First-principles data

compound	system	method	remark	result
reaction Ru(CH3)(Cp)* → Ru(Cp)* + CH3* on Ru(0001)	-	harmonic transition-state theory on RPBE//rev-vdW-DF2	no saddle, as the path falls straight to the products	base-10 logarithm of the forward reaction rate constant in s⁻¹ at 200 °C 12.2; base-10 logarithm of the forward reaction rate constant in s⁻¹ at 300 °C 12.2; base-10 logarithm of the forward reaction rate constant in s⁻¹ at 400 °C 12.1; log10 of the reverse reaction rate per site in s⁻¹ at unit coverages and 300 °C 4.2
reaction H2O* → OH* + H* on Ru/Si-terminated CsCl-type RuSi(110)	-	harmonic transition-state theory on rev-vdW-DF2	this method missed its lab check on barriers	base-10 logarithm of the forward reaction rate constant in s⁻¹ at 200 °C 4.7; base-10 logarithm of the forward reaction rate constant in s⁻¹ at 300 °C 5.9; base-10 logarithm of the forward reaction rate constant in s⁻¹ at 400 °C 6.8; log10 of the reverse reaction rate per site in s⁻¹ at unit coverages and 300 °C 3.8; log10 of the reaction probability per incident gas molecule at 300 °C -5.5
reaction RhO(cod)* → Rh(cod)* + O* on Rh(111)	cod: 1,5-cyclooctadiene	harmonic transition-state theory on r²SCAN+rVV10//rev-vdW-DF2	the same calculation in rev-vdW-DF2 missed its lab check on barriers; the slab's lower magnetic state isn't used	base-10 logarithm of the forward reaction rate constant in s⁻¹ at 200 °C 11.5; base-10 logarithm of the forward reaction rate constant in s⁻¹ at 300 °C 11.7; base-10 logarithm of the forward reaction rate constant in s⁻¹ at 400 °C 11.9; log10 of the reverse reaction rate per site in s⁻¹ at unit coverages and 300 °C 10.4
reaction CpH* → (Cp)* + H* on Mo/N-terminated β-Mo2N(001)	-	harmonic transition-state theory on rev-vdW-DF2	this method missed its lab check on barriers	base-10 logarithm of the forward reaction rate constant in s⁻¹ at 200 °C 2.7; base-10 logarithm of the forward reaction rate constant in s⁻¹ at 300 °C 4.7; base-10 logarithm of the forward reaction rate constant in s⁻¹ at 400 °C 6.1; log10 of the reverse reaction rate per site in s⁻¹ at unit coverages and 300 °C 3.3; log10 of the reaction probability per incident gas molecule at 300 °C 0.0
the reaction CH3CHC* → CH2CHC* + H* on Mo(110)	-	harmonic transition-state theory on RPBE//rev-vdW-DF2	-	base-10 logarithm of the forward reaction rate constant in s⁻¹ at 200 °C 8.7; base-10 logarithm of the forward reaction rate constant in s⁻¹ at 300 °C 9.4; base-10 logarithm of the forward reaction rate constant in s⁻¹ at 400 °C 9.9; log10 of the reverse reaction rate per site in s⁻¹ at unit coverages and 300 °C 6.3
Sc(C2H5)Br2* + H* → ScBr2* + C2H6* step on the (111) surface of Al3Sc with mixed Al/Sc termination	-	harmonic transition-state theory on optB88-vdW//rev-vdW-DF2	the same calculation in rev-vdW-DF2 missed its lab check on barriers; the saddle is only one stage's, and another may be higher; DFT didn't follow the whole path	log10 of the forward reaction rate per site in s⁻¹ at unit coverages and 200 °C 5.0; log10 of the forward reaction rate per site in s⁻¹ at unit coverages and 300 °C 6.4; log10 of the forward reaction rate per site in s⁻¹ at unit coverages and 400 °C 7.5; log10 of the reverse reaction rate per site in s⁻¹ at unit coverages and 300 °C 7.0
reaction Ti(CH3CH(CH3)OH)(CH3CH(CH3)O)2N* → Ti(CH3CH(CH3)O)2N* + CH3CH(CH3)OH* on N/Ti-terminated TiN(100)	-	harmonic transition-state theory on rev-vdW-DF2	this method missed its lab check on barriers	base-10 logarithm of the forward reaction rate constant in s⁻¹ at 200 °C 9.0; base-10 logarithm of the forward reaction rate constant in s⁻¹ at 300 °C 9.7; base-10 logarithm of the forward reaction rate constant in s⁻¹ at 400 °C 10.3; log10 of the reverse reaction rate per site in s⁻¹ at unit coverages and 300 °C 12.2
step in which adsorbed AlH(CH3)2Br and adsorbed TiBr3 react to give adsorbed Ti(CH3)Br3 and adsorbed AlH(CH3)Br on Al-terminated Al3Ti(110)	-	harmonic transition-state theory on rev-vdW-DF2	this method missed its lab check on barriers; the program warned about an electronic state	log10 of the forward reaction rate per site in s⁻¹ at unit coverages and 200 °C 7.6; log10 of the forward reaction rate per site in s⁻¹ at unit coverages and 300 °C 8.3; log10 of the forward reaction rate per site in s⁻¹ at unit coverages and 400 °C 8.8; log10 of the reverse reaction rate per site in s⁻¹ at unit coverages and 300 °C 6.1
the reaction CHCHCCH* → CHCCHC* + H* on Ir(211)	-	harmonic transition-state theory on RPBE//rev-vdW-DF2	-	base-10 logarithm of the forward reaction rate constant in s⁻¹ at 200 °C 8.0; base-10 logarithm of the forward reaction rate constant in s⁻¹ at 300 °C 8.9; base-10 logarithm of the forward reaction rate constant in s⁻¹ at 400 °C 9.6; log10 of the reverse reaction rate per site in s⁻¹ at unit coverages and 300 °C 6.8
the reaction CCCCC* → CCCC* + C* on Al-terminated θ-CuAl2(001)	-	harmonic transition-state theory on rev-vdW-DF2	this method missed its lab check on barriers; the surface itself rearranges	base-10 logarithm of the forward reaction rate constant in s⁻¹ at 200 °C -6.6; base-10 logarithm of the forward reaction rate constant in s⁻¹ at 300 °C -3.3; base-10 logarithm of the forward reaction rate constant in s⁻¹ at 400 °C -0.9; log10 of the reverse reaction rate per site in s⁻¹ at unit coverages and 300 °C 1.5
the reaction Al(N(CH3)2)(Cp)* → Al(N(CH3)2)* + (Cp)* on Al/Ir-terminated IrAl(110)	-	harmonic transition-state theory on optB88-vdW//rev-vdW-DF2	the same calculation in rev-vdW-DF2 missed its lab check on barriers	base-10 logarithm of the forward reaction rate constant in s⁻¹ at 200 °C 10.0; base-10 logarithm of the forward reaction rate constant in s⁻¹ at 300 °C 10.6; base-10 logarithm of the forward reaction rate constant in s⁻¹ at 400 °C 11.1; log10 of the reverse reaction rate per site in s⁻¹ at unit coverages and 300 °C 9.6
CH2* + O* → CH* + OH* step on the (110) surface of W	-	harmonic transition-state theory on rev-vdW-DF2	this method missed its lab check on barriers	log10 of the forward reaction rate per site in s⁻¹ at unit coverages and 200 °C 1.2; log10 of the forward reaction rate per site in s⁻¹ at unit coverages and 300 °C 3.3; log10 of the forward reaction rate per site in s⁻¹ at unit coverages and 400 °C 4.8; log10 of the reverse reaction rate per site in s⁻¹ at unit coverages and 300 °C 7.0